Calculated properties

compound & space group & theory & result \\
\hline
V2B & Fddd & r2SCAN & real part of the relative permittivity at 633 nm 4.5; ε2 at 633 nm 31 \\
MgIn2S4 & Pnma & r2SCAN & shortest In–S distance 2.42 Å; shortest Mg–S distance 2.56 Å \\
Ni3PdO & Pm-3m & r2SCAN & density of electronic states at εF 0.73 per eV per atom \\
SrPd2SnP & P4/nmm & r2SCAN & heat of formation -0.81 eV/atom \\